| formula | space group | functional | remark | ΔE_f [eV atom⁻¹] |
|---|---|---|---|---|
| tetragonal Ti₂ZrHfO₈ | I-4 | SevenNet-0 (machine-learned potential) | - | -3.27 |
| monoclinic Bi₄PO₄Cl | C2/m | DFT-LDA | - | -0.95 |
| LiBSiO4 | I-4 | DFT-LDA | doubtful: it includes the strain energy of another functional's geometry | -2.86 |
| ZrPtS2Se2 | P2/m | rev-vdW-DF2 | doubtful: it includes the strain energy of another functional's geometry | -0.90 |